Simulation summary

Task: estimate the HSE06 ΔSCF on r2SCAN+rVV10 geometries result for a C atom (in a molecule with no bond to the surface; bonded to 2 H, C and P; one of 3 alike) of intact adsorbed PEt3 on α-cristobalite SiO2(101) surface with 4.9 single silanol groups per nm² (surface coverage 0.61 nm⁻²) (remark: its lab check passed, but had no case like this).
Answer: C 1s binding energy (referenced to the vacuum level of the adsorbate-free surface, calibrated to one measured line) 290.33 eV

Q: What does r2SCAN ΔSCF on r2SCAN+rVV10 geometries give for a C atom (bonded to 3 H and C; 5.1 Å above the adsorbate-free surface's top heavy atom; one of 3 alike) of intact adsorbed Mo(NtBu)2(NMe2)2 on Ru(0001), with a quarter layer of O in hcp hollows (2×2) (coverage 0.57 per nm²) (remark: its lab check passed, but had no case like this; the hole is probably overscreened in this small cell; a charge-transfer final state, so the main line may lie higher)?
A: The BE(C 1s) relative to the Fermi edge with single-line experimental calibration is 285.28 eV.

Task: estimate the PBEsol ΔSCF on r2SCAN+rVV10 geometries result for a C atom (bonded to 3 H and C; one of 2 alike) of intact adsorbed acetone on pristine p(2×2)-reconstructed Ge(100) with buckled dimers (surface coverage 0.78 nm⁻²).
Answer: C 1s binding energy (referenced to the vacuum level of the adsorbate-free surface, calibrated to one measured line) 289.08 eV

Q: What does HSE06 ΔSCF on r2SCAN+rVV10 geometries give for a C atom (in a molecule with no bond to the surface; bonded to 3 H and C; one of 2 alike) of intact adsorbed Ru(EtCp)2 on a-Si3N4 surface at coverages of 4.3 nm⁻² for NH2 and 4.3 nm⁻² for NH (surface coverage 0.86 nm⁻²) (remark: its lab check passed, but had no case like this; one small patch, and a learned potential made the glass; the surface is metastable, as it has a lower form)?
A: The C 1s binding energy (referenced to the vacuum level of the adsorbate-free surface, calibrated to one measured line) is 289.15 eV.

Task: estimate the r2SCAN ΔSCF on r2SCAN+rVV10 geometries result for a C atom (bonded to 3 H and N; one of 2 alike) of intact adsorbed SiH3(NMe2) on Cu(111) (clean surface) (surface coverage 1.14 nm⁻²) (remark: its lab check passed, but had no case like this).
Answer: BE(C 1s) relative to the Fermi edge with single-line experimental calibration 285.70 eV

Task: estimate the PBEsol ΔSCF on r2SCAN+rVV10 geometries result for a C atom (bonded to H and 2 C) of intact adsorbed acetylacetone (enol) on hydroxylated anatase TiO2(001), with 4.7 terminal OH per nm² (coverage 0.78 per nm²) (remark: the real surface's full reconstruction is left out).
Answer: C 1s binding energy (referenced to the vacuum level of the adsorbate-free surface, calibrated to one measured line) 290.35 eV

Q: What does HSE06 ΔSCF on r2SCAN+rVV10 geometries give for a C atom (in C2H5Zn; bonded to 3 H and C) of the adsorbed product of the step O-H* + ZnEt2 → O-ZnEt* + C2H6 on hydroxyl-covered m-ZrO2(-111) with terminal OH at 2.3/nm², bridging OH at 2.3/nm² and H2O at 2.3/nm² (surface coverage 0.75 nm⁻²) (remark: its lab check passed, but had no case like this; the product may have lower forms)?
A: The C 1s binding energy (referenced to the vacuum level of the adsorbate-free surface, calibrated to one measured line) is 289.45 eV.

Task: estimate the PBEsol ΔSCF on r2SCAN+rVV10 geometries result for a C atom (in C9H15Pt; bonded to H, 2 C and Pt; one of 3 alike) of the adsorbed product of the step Pt(MeCp)Me3 → C9H15Pt* + H* (Pt(MeCp)Me3 dissociates at a C-H bond of the ring's methyl) on (2×2)-O_fcc/Pt(111) at θ_O = 0.25 (surface coverage 0.94 nm⁻²) (remark: its lab check passed, but had no case like this; the program warned about the relaxation's electronic state; the product may have lower forms).
Answer: BE(C 1s) relative to the Fermi edge with single-line experimental calibration 284.34 eV

Q: What does r2SCAN ΔSCF on r2SCAN+rVV10 geometries give for a C atom (bonded to 2 H, N and C; one of 6 alike) of intact adsorbed Ta(NtBu)(NEt2)3 on pristine p(2×2)-reconstructed Si(100) with buckled dimers (surface coverage 0.42 nm⁻²) (remark: its lab check passed, but had no case like this; at best metastable, as a reacted form is lower)?
A: The C 1s binding energy (referenced to the vacuum level of the adsorbate-free surface, calibrated to one measured line) is 290.55 eV.

Q: What does r2SCAN ΔSCF on r2SCAN+rVV10 geometries give for a C atom (in a molecule with no bond to the surface; bonded to 4 C) of intact adsorbed dicobalt hexacarbonyl tert-butylacetylene on hydroxylated α-Al2O3(0001), with 15.3 bridging OH per nm² (coverage 0.73 per nm²) (remark: its lab check passed, but had no case like this)?
A: The C 1s binding energy (referenced to the vacuum level of the adsorbate-free surface, calibrated to one measured line) is 290.32 eV.

Q: What does PBEsol ΔSCF on r2SCAN+rVV10 geometries give for a C atom (in C10H9Ni; bonded to 2 C, and to 3 Mo of the surface) of reacted NiCp2 (split into C10H9Ni (on Mo) and H (on Mo)) on Mo(110) (clean surface) (surface coverage 0.89 nm⁻²) (remark: its lab check passed, but had no case like this; other products may be lower)?
A: The BE(C 1s) relative to the Fermi edge with single-line experimental calibration is 283.88 eV.

Q: What does HSE06 ΔSCF on r2SCAN+rVV10 geometries give for a C atom (bonded to H and 2 O, and to N of the surface) of intact adsorbed HCOOH on pristine GaN (10-10) facet (surface coverage 1.01 nm⁻²) (remark: its lab check passed, but had no case like this; at best metastable, as a reacted form is lower)?
A: The C 1s binding energy (referenced to the vacuum level of the adsorbate-free surface, calibrated to one measured line) is 292.64 eV.

Task: estimate the RPBE ΔSCF on r2SCAN+rVV10 geometries result for a C atom (in C8H20N2Si; bonded to N and 3 C; C-N 1.51 Å, C-C 1.52 to 1.53 Å) of reacted SiH2(NHtBu)2 (split into C8H20N2Si (on Ir) and 2 × H (on Ir)) on Ir(111) (clean surface) (surface coverage 0.63 nm⁻²) (remark: its lab check passed, but had no case like this; other products may be lower).
Answer: BE(C 1s) relative to the Fermi edge with single-line experimental calibration 285.74 eV

Task: estimate the r2SCAN ΔSCF on r2SCAN+rVV10 geometries result for a C atom (in C5HF6O2; bonded to O and 2 C; one of 2 alike) of reacted hexafluoroacetylacetone (enol) (split into C5HF6O2 (on Hf) and H (on O)) on hydroxyl-covered m-HfO2(-111) with terminal OH at 2.3/nm², bridging OH at 2.3/nm² and H2O at 2.3/nm² (surface coverage 0.76 nm⁻²) (remark: its lab check passed, but had no case like this; other products may be lower; less sure, as electrons probably drifted into a level that the hole pulls down).
Answer: C 1s binding energy (referenced to the vacuum level of the adsorbate-free surface, calibrated to one measured line) 292.44 eV

Q: What does r2SCAN ΔSCF on r2SCAN+rVV10 geometries give for a C atom (bonded to 3 H and N; the lower in binding energy of 2 such) of intact adsorbed SiMe3(NMe2) on unterminated 4H-SiC(11-20) surface (surface coverage 0.93 nm⁻²) (remark: its lab check passed, but had no case like this; at best metastable, as a reacted form is lower)?
A: The C 1s binding energy (referenced to the vacuum level of the adsorbate-free surface, calibrated to one measured line) is 290.86 eV, the E_B(C 1s) − E_B(substrate C 1s) is 3.05 eV, the initial-state C 1s chemical shift referenced to the substrate signal is 1.64 eV and the screening component of the substrate-referenced carbon 1s binding-energy shift is 1.41 eV.